Calculated properties

Si(111) contacted by TiSi$_{2}$, with segregated In was studied in DFT (r2SCAN), where its energy per unit interface area equals 1.37 J/m^2.
O-terminated diamond(110) contacted by WC was studied in DFT (r2SCAN), where its energy per unit interface area equals -0.11 J/m^2.
Within DFT (r2SCAN), GaSb(001) contacted by Sm is found to have an energy per unit interface area of -3.09 J/m^2.
Si(111) contacted by C$_{49}$-TiSi$_{2}$, with segregated O was studied in DFT (r2SCAN), where its energy per unit interface area equals 0.39 J/m^2.
Within DFT (r2SCAN), InAlP$_{2}$(110) contacted by Hf is found to have an energy per unit interface area of -1.05 J/m^2.
Cd$_{2}$SeTe(001) contacted by ScSi was studied in DFT (r2SCAN), where its energy per unit interface area equals -0.34 J/m^2.
GaSb(001) contacted by Hf$_{3}$Si$_{2}$ was studied in DFT (r2SCAN), where its energy per unit interface area equals 0.58 J/m^2.
H-terminated diamond(110) contacted by RhO$_{2}$ was studied in DFT (r2SCAN), where its energy per unit interface area equals 0.92 J/m^2.
InP(001) contacted by HfSn was studied in DFT (r2SCAN), where its energy per unit interface area equals 0.16 J/m^2.
Within DFT (r2SCAN), GaN(10$\bar{1}$0) contacted by RhAs is found to have an energy per unit interface area of 1.74 J/m^2.
Within DFT (r2SCAN), 3C-SiC(001) contacted by ZrNi$_{2}$Ga is found to have an energy per unit interface area of 1.09 J/m^2.
Within DFT (r2SCAN), Si(001) contacted by Rh$_{2}$P is found to have an energy per unit interface area of 0.10 J/m^2.
Within DFT (r2SCAN), 6H-SiC(000$\bar{1}$) contacted by C$_{49}$-TiSi$_{2}$ is found to have an energy per unit interface area of 1.69 J/m^2.
Within DFT (r2SCAN), Pt3Ga on 6H-SiC(0001) is found to have an energy per unit interface area of 0.35 J/m^2.
Within DFT (r2SCAN), Nb5Si3 on Si(001), with segregated Ba is found to have an energy per unit interface area of 1.28 J/m^2.
β-Ga$_{2}$O$_{3}$(100) contacted by Hf$_{2}$Ga$_{3}$ was studied in DFT (r2SCAN), where its energy per unit interface area equals -0.26 J/m^2.